First-principles data

We ran r2SCAN on r2SCAN+rVV10 geometries on an O atom (in CO2; bonded to C; accepting an H bond from O) of reacted CO2 (inserted into a surface Si-O bond) on dried amorphous SiO2 surface with strained, exposed Si and a free OH density of 1.4 nm⁻² (coverage 0.69 per nm²) (remark: one small patch, and a learned potential made the glass; the surface is metastable, as it has a lower form; other products may be lower) and found that its Bader charge on O in the ground state is -1.20 e, its Bader charge of O with the core hole (hole charge included) is -0.66 e and its ΔN_Bader of the adsorbate (core-hole state minus ground state, overestimates charge transfer) is 0.29.